Computed values

Task: estimate the rev-vdW-DF2 result for hexagonal Ge2 Pd3 Pt3 Si1 (space group P-6).
Answer: mean density of states in a window of roughly ±0.2 eV centred on EF 0.201 states/eV per atom

Task: estimate the r2SCAN result for tetragonal As1 Ge1 Nb1 (space group I4mm).
Answer: mean density of states in a window of roughly ±0.2 eV centred on EF 0.435 states/eV per atom and mean Fermi velocity ⟨vF⟩ 6.328 10⁵ m/s

Task: estimate the r²SCAN+D3(BJ)-ATM+SOC result for trigonal Al2 C2 Ta1 Ti3 (space group P3m1).
Answer: mean density of states in a window of roughly ±0.2 eV centred on EF 0.331 states/eV per atom

Task: estimate the PBEsol+SOC result for Pd2PtAl (space group P4/mmm).
Answer: mean density of states in a window of roughly ±0.2 eV centred on EF 0.554 states/eV per atom and mean Fermi velocity ⟨vF⟩ 5.101 10⁵ m/s

Q: What does r²SCAN+SOC give for Sc2Zr2CoNiZn2 (space group I4mm) (at 2 GPa) (remark: doubtful: the average over energy may be far from the value at the Fermi level itself, and can even change the other way)?
A: The mean density of states in a window of roughly ±0.2 eV centred on EF is 0.753 states/eV per atom.

Q: What does GAM give for tetragonal Co1 Si1 Ta4 (space group I422)?
A: The mean density of states in a window of roughly ±0.2 eV centred on EF is 0.914 states/eV per atom.

Task: estimate the AM05 result for InAlB2Sb4 (space group Pmm2).
Answer: mean density of states in a window of roughly ±0.2 eV centred on EF 0.048 states/eV per atom

Q: What does r²SCAN+rVV10 give for TaPt2S3Se3 (space group P3m1) (-2.4% uniaxial strain along [1-100])?
A: The mean density of states in a window of roughly ±0.2 eV centred on EF is 0.229 states/eV per atom.

Q: What does PBEsol give for tetragonal Au1 Ba2 O4 Tl1 (space group P4/mmm) (at the lattice parameters of Ba2AuInO4)?
A: The mean density of states in a window of roughly ±0.2 eV centred on EF is 0.037 states/eV per atom.

Q: What does HSE06 give for Ti3In5 (space group Pmmm)?
A: The mean density of states in a window of roughly ±0.2 eV centred on EF is 0.407 states/eV per atom, the Hill shear modulus is 53.43 GPa, the E_VRH is 135.0 GPa, the polycrystalline Poisson's ratio ν (Hill average) is 0.264, the aggregate compressional wave velocity VP is 4.706 km s⁻¹ and the transverse elastic wave velocity in the polycrystal is 2.667 km s⁻¹.

Task: estimate the OFR2 result for Ti2CN (space group Cmc21) (remark: doubtful: the average over energy may be far from the value at the Fermi level itself, and can even change the other way).
Answer: mean density of states in a window of roughly ±0.2 eV centred on EF 0.699 states/eV per atom

Task: estimate the HISS result for anti-CdI2-type Ti2O (space group P-3m1).
Answer: mean density of states in a window of roughly ±0.2 eV centred on EF 0.227 states/eV per atom and mean Fermi velocity ⟨vF⟩ 5.570 10⁵ m/s

Task: estimate the GAM result for tetragonal Co8 Mo1 (space group I4/mmm) (remark: doubtful).
Answer: mean density of states in a window of roughly ±0.2 eV centred on EF 1.256 states/eV per atom, spin polarisation in the vicinity of the Fermi level -55.89 % and maximum local spin moment 1.557 μB

Task: estimate the optB86b-vdW result for RuRhPt2Al4 (space group P4mm).
Answer: mean density of states in a window of roughly ±0.2 eV centred on EF 0.289 states/eV per atom

Task: estimate the rVV10 result for monoclinic Ag1 Br1 Cl1 (space group P21/m).
Answer: mean density of states in a window of roughly ±0.2 eV centred on EF 0.703 states/eV per atom

Q: What does optB88-vdW give for orthorhombic Ga3 In2 N4 Sb1 (space group Imm2)?
A: The mean density of states in a window of roughly ±0.2 eV centred on EF is 0.117 states/eV per atom.

Q: What does PBEsol+D3(BJ) give for orthorhombic ordered In0.5Ga0.5Bi (space group Pmm2) (at the lattice parameters of InGaSb2)?
A: The mean density of states in a window of roughly ±0.2 eV centred on EF is 0.402 states/eV per atom and the mean Fermi velocity ⟨vF⟩ is 10.08 10⁵ m/s.

Q: What does PBEsol give for cubic Hf1 In3 N4 (space group Pm-3m) (+1.6% (110) biaxial strain)?
A: The mean density of states in a window of roughly ±0.2 eV centred on EF is 0.265 states/eV per atom, the energy difference ΔE with respect to the unstrained lattice is 5.336 meV atom⁻¹ and the mean biaxial stress (tension positive) is 4.180 GPa.

Task: estimate the PBEsol+SOC result for cubic Al4 Nb1 Ti1 (space group F-43m) (at the lattice parameters of LuNbAl4).
Answer: mean density of states in a window of roughly ±0.2 eV centred on EF 0.538 states/eV per atom

Task: estimate the HSE06 result for rhombohedral C1 Ge1 Si8 (space group R3m) (pressurized to 16 GPa).
Answer: mean density of states in a window of roughly ±0.2 eV centred on EF 0.046 states/eV per atom

Task: estimate the PBEsol result for hexagonal Ca2 La1 Si6 (space group P6/mmm) (remark: doubtful).
Answer: mean density of states in a window of roughly ±0.2 eV centred on EF 0.549 states/eV per atom

Task: estimate the PBEsol result for rhombohedral Ba1 Cu1 Pt1 Zn1 (space group R3m).
Answer: mean density of states in a window of roughly ±0.2 eV centred on EF 0.432 states/eV per atom, Hill shear modulus 24.87 GPa, E_VRH 65.86 GPa, elastic stiffness c11 129.6 GPa, elastic stiffness c12 62.38 GPa and elastic stiffness c13 25.37 GPa

Q: What does r2SCAN give for orthorhombic P1 Se1 Ti1 (space group Immm) (at the lattice parameters of ZrPSe)?
A: The mean density of states in a window of roughly ±0.2 eV centred on EF is 0.280 states/eV per atom.

Task: estimate the MS1 result for tetragonal ordered Ba0.5Ca0.5RhGe (space group P4mm).
Answer: mean density of states in a window of roughly ±0.2 eV centred on EF 0.486 states/eV per atom